[r2SCAN+U] MnPdPt2O6 (space group Cmmm): mass per unit volume = 9.45 g/cm3, decomposition energy ΔEd (compound minus competing phases) = -15 meV/atom